compound  space group  functional  refractive index at long wavelengths  electronic permittivity  refractive index at 589 nm  birefringence at long wavelengths  birefringence at 589 nm  Abbe number
FrClF4  C2/c  r²SCAN shifted to the HSE06 gap  1.61  2.60  1.63  0.208  0.224  37